First-principles data

orthorhombic Sn3TeS2 (space group Immm) / r2SCAN+rVV10 / states at the Fermi level 0.030 per eV per atom
hexagonal Zr5InPb3 (space group P63/mcm) / DFT-r2SCAN / plasma frequency 2.56 eV / rms Fermi velocity 3.12 ×10⁵ m/s / resistivity times mean free path 25.3 ×10⁻¹⁶ Ω m² / lowest plasma frequency 1.92 eV / highest plasma frequency 3.51 eV / resistivity times mean free path along best axis 15.3 ×10⁻¹⁶ Ω m²
tetragonal CrNi6Cu (space group P4/mmm) / DFT-r2SCAN / mean spins within spheres (Cr) 2.37 μB
Nb12PtIn3 (space group Pmmm) / DFT-r2SCAN / absorption of a small sphere in water (400 to 700 nm) 12 μm²/μm³ / absorption of a small sphere in water (700 to 1350 nm) 3.7 μm²/μm³
tetragonal Mg5Zn4Sn (space group P4/mmm) / DFT-r2SCAN / interband ε2 (3 eV) 7.6 / interband ε2 (5 eV) 2.1
Ni4Cu3In (space group Pmma) / DFT-r2SCAN / volume 11.9 Å³/atom
Sr2La4Mg2RuO12 (space group P4/nmm) / DFT-r2SCAN / electrons per atom (filled shells, O 2p) 5.0 / band centre from the Fermi level (filled shells, O 2p) -2.85 eV
Sr2Ag3InSn4 (space group P-4m2) / DFT-r2SCAN (remark: metallic, and in good metals electrons carry most of the heat) / bulk over shear modulus 2.44 / longitudinal sound speed 3.53 km/s / transverse sound speed 1.81 km/s / mean sound speed 2.03 km/s / Debye temperature 204 K / minimum lattice thermal conductivity 0.45 W/(m K)
Ag2TeSe (space group P1) / r2SCAN+rVV10 / nearest neighbours (Ag–Se) 2.60 Å / nearest neighbours (Ag–Te) 2.76 Å
monoclinic Ca2Nb3O8 (space group C2/m) / DFT-r2SCAN / bulk over shear modulus 3.10 / longitudinal sound speed 6.48 km/s / transverse sound speed 3.08 km/s / mean sound speed 3.46 km/s / Debye temperature 435 K / minimum lattice thermal conductivity 1.3 W/(m K)
trigonal Li3LuP2 (space group P-3m1) / DFT-r2SCAN / distance to the next valence band 0.24 eV
TaMoFe4 (space group P-3m1) / DFT-r2SCAN / nearest neighbours (Fe–Fe) 2.38 Å / nearest neighbours (Mo–Fe) 2.74 Å / nearest neighbours (Ta–Fe) 2.80 Å
tetragonal MgPt5Ga (space group P4/mmm) / DFT-r2SCAN / unscreened plasma energy of free electrons 5.81 eV / least unscreened plasma energy over polarisations 5.75 eV / lowest plasmon 21.23 eV / plasmonic quality −ε1/ε2 at 633 nm 0.30 / sunlight absorbed by an opaque piece 33 % / daylight through a 10 nm film 21 %
Ba2InSe4 (space group P-1) / r2SCAN+rVV10 / mean electron effective mass 0.75 m_e
cubic MgRuIrSi (space group F-43m) / DFT-r2SCAN / absorption of a small sphere in water (400 to 700 nm) 15 μm²/μm³ / absorption of a small sphere in water (700 to 1350 nm) 14 μm²/μm³
trigonal Ba3Sc2NpO9 (space group P-3m1) / r2SCAN+U / nearest neighbours (Sc–O) 2.04 Å / nearest neighbours (Np–O) 2.06 Å / nearest neighbours (Ba–O) 2.88 Å